Simulation summary

Q: What does r²SCAN give for MgAgP (P63/mmc)?
A: The distance between the nearest silver and phosphorus atoms is 2.45 Å and the distance between the nearest magnesium and silver atoms is 3.00 Å.

Q: What does r²SCAN give for CrCo₂ZnN (P4/mmm, No. 123)?
A: The distance between the nearest cobalt and nitrogen atoms is 1.88 Å, the distance between the nearest chromium and nitrogen atoms is 1.89 Å and the distance between the nearest chromium and zinc atoms is 2.66 Å.

Task: estimate the r²SCAN+rVV10 result for CaCd₃Br₈ (R3̄m, No. 166).
Answer: distance between the nearest cadmium and bromine atoms 2.79 Å and distance between the nearest calcium and bromine atoms 2.87 Å

Task: estimate the r²SCAN result for SrLaS₂F (P4/nmm, No. 129).
Answer: distance between the nearest strontium and fluorine atoms 2.49 Å and distance between the nearest lanthanum and sulfur atoms 2.61 Å